Computed values

* monoclinic hafnium dioxide, oxygen monovacancy neighboring a magnesium atom occupying a hafnium lattice site, charge +1, spin 1/2, on the O site with 3 Hf at a mean 2.08 Å, about C1 symmetry, nucleus: Hf with 7 O at 2.02 to 2.24 Å, 2.18 Å from the atom with the most spin: HSE06 (remark: this charge is never the stable one; the isotropic part lacks core polarization) isotropic ¹⁷⁷Hf hyperfine coupling a -16.3 MHz, axial ¹⁷⁷Hf hyperfine coupling b (A∥ = a + 2b) -0.63 MHz